First-principles data

Q: What does PBE give for ZnMn2Te4 [Fd-3m]?
A: The electronic density of states near the Fermi level (within about 0.4 eV) is 0.479 states/eV per atom, the degree of spin polarisation around E_F is 41.68 % and the largest local spin magnetic moment μ_spin is 3.682 Bohr magnetons.

Q: What does LAK give for Li2La2Ti3Se10 [I4/mmm] (at 4 GPa)?
A: The electronic density of states near the Fermi level (within about 0.4 eV) is 0.113 states/eV per atom.

Q: What does PBEsol give for Li3Ru3PdO8 [R-3m] (remark: doubtful: two programs disagree under PBEsol)?
A: The electronic density of states near the Fermi level (within about 0.4 eV) is 0.434 states/eV per atom.

Q: What does r2SCAN give for TiVSi4 [P2/c] (under uniaxial strain of -1% in the [100] direction)?
A: The electronic density of states near the Fermi level (within about 0.4 eV) is 0.355 states/eV per atom, the E_strained − E_unstrained is 1.005 meV atom⁻¹ and the uniaxial stress σ (positive in tension) is -2.498 GPa.

Q: What does PBEsol give for cobalt monoaluminide [R-3m] (FM spin arrangement)?
A: The electronic density of states near the Fermi level (within about 0.4 eV) is 0.930 states/eV per atom, the degree of spin polarisation around E_F is -36.88 % and the largest local spin magnetic moment μ_spin is 0.738 Bohr magnetons.

Q: What does LDA give for NaCl-type cadmium(II) selenide (remark: doubtful)?
A: The electronic density of states near the Fermi level (within about 0.4 eV) is 0.217 states/eV per atom.

Q: What does PBE give for Fe2TiO4 [Fd-3m]?
A: The electronic density of states near the Fermi level (within about 0.4 eV) is 0.470 states/eV per atom, the degree of spin polarisation around E_F is -99.53 % and the largest local spin magnetic moment μ_spin is 3.555 Bohr magnetons.
As measured, Fe2TiO4 (phase not stated) has an ordered moment of 4.2 μB (for Fe, 4.2 K).

Task: estimate the PBEsol result for MnFe2Pd4Ni5 [P4mm] ((110) biaxial strain, ε = -3.6%).
Answer: electronic density of states near the Fermi level (within about 0.4 eV) 0.859 states/eV per atom, degree of spin polarisation around E_F -38.05 %, largest local spin magnetic moment μ_spin 3.432 Bohr magnetons and mean in-plane normal stress in the tension-positive convention -13.80 GPa

Task: estimate the PBEsol result for AgInCr4Se8 [F-43m] (-2.25% biaxial strain in the (111) plane, other dimensions held).
Answer: electronic density of states near the Fermi level (within about 0.4 eV) 0.129 states/eV per atom, degree of spin polarisation around E_F 40.58 %, largest local spin magnetic moment μ_spin 2.726 Bohr magnetons, E_strained − E_unstrained 12.51 meV atom⁻¹ and mean in-plane normal stress in the tension-positive convention -4.294 GPa

Task: estimate the PBE result for Fe3Co2Pt [Imma] ((001) biaxial strain, ε = +0.5%).
Answer: electronic density of states near the Fermi level (within about 0.4 eV) 0.910 states/eV per atom, degree of spin polarisation around E_F -62.46 %, largest local spin magnetic moment μ_spin 2.819 Bohr magnetons, E_strained − E_unstrained 0.476 meV atom⁻¹ and mean in-plane normal stress in the tension-positive convention 1.340 GPa

Task: estimate the LAK result for SbAlPAs [Pmm2].
Answer: electronic density of states near the Fermi level (within about 0.4 eV) 0.244 states/eV per atom

Task: estimate the PBE result for nickel monosulfide [Fm-3m].
Answer: electronic density of states near the Fermi level (within about 0.4 eV) 0.680 states/eV per atom and largest local spin magnetic moment μ_spin 0.333 Bohr magnetons
In the lab, NiS (NiAs type, P63/mmc) shows an ordered moment of 1.66 μB (for Ni, 4.2 K, neutron diffraction).

Task: estimate the LDA+U result for CuSnZnO3 [P4mm] (remark: doubtful).
Answer: electronic density of states near the Fermi level (within about 0.4 eV) 0.257 states/eV per atom

Q: What does optB88-vdW give for Mo3VS7Se [Cm] (at 6 GPa) (remark: doubtful)?
A: The electronic density of states near the Fermi level (within about 0.4 eV) is 0.249 states/eV per atom.

Q: What does PBEsol give for TaW6N7 [R-3] (remark: doubtful: the average over energy may be far from the value at the Fermi level itself, and can even change the other way)?
A: The electronic density of states near the Fermi level (within about 0.4 eV) is 0.404 states/eV per atom.

Task: estimate the TPSS result for CrTiNbN3 [P3m1].
Answer: electronic density of states near the Fermi level (within about 0.4 eV) 0.388 states/eV per atom, degree of spin polarisation around E_F -10.01 % and largest local spin magnetic moment μ_spin 2.319 Bohr magnetons